Computed values

formula	symmetry	case	functional	remark	result
Cs4Na4Sb	I4/m	(321) surface	r²SCAN	perhaps lowered by a distortion	surface energy 0.07 J/m²
BeAs₂O₆	No. 136	-	r²SCAN	-	shear modulus of elasticity 144 GPa; Young's modulus 356 GPa